{"formula": "amorphous InGaZnO4 with a low mass density of 5.53 g cm⁻³", "case": "O atom (neighbours Ga at 1.91 Å (which has 5 O), Zn at 2.01 Å (4 O), Zn at 2.03 Å (4 O), Zn at 2.19 Å (5 O)), quenched structure 5, no defects, broadening of 1 eV, energy axis shifted so the ZnO peak matches experiment", "xc": "LAK with a full core hole on r²SCAN geometries", "remark": "such values missed their lab check; a learned potential made the glass", "rising-edge energy at 0.25 Mb in the O K-edge absorption spectrum [eV]": 532.04, "O K-edge XAS centroid (528–548 eV) [eV]": 538.40, "photon energy of the 1st of 5 absorption maxima at the oxygen K edge [eV]": 534.4, "O K-edge absorption peak energy (2nd of 5 peaks) [eV]": 537.0, "energy of the 3rd of 5 peaks in the O K-edge XAS spectrum [eV]": 540.5, "O K-edge XANES peak energy (peak 4 of 5) [eV]": 545.0}